DFT results

1. HCl on Cl- and NH-terminated β-Si₃N₄(0001) (6.0 and 6.0 per nm², respectively), coverage 0.67 per nm², intact: RPA+rSE@PBEsol//r²SCAN+rVV10 (remark: not checked against measurements) binding energy to the surface (negative if bound) -0.15 eV
2. clean Si0.75Ge0.25(001)-2×1, band of the twist of SiH2 bonded to two Si (mixed with the wag of SiH2 bonded to two Si; one mode per cell) at the reacting site after the step Si2H6(g) → Si2H5* + H* (at the two atoms of one dimer (bare Si and bare Si)), 2.4 nm² cell: r²SCAN+rVV10 (remark: the product may have lower forms) harmonic normal-mode frequency 656 1/cm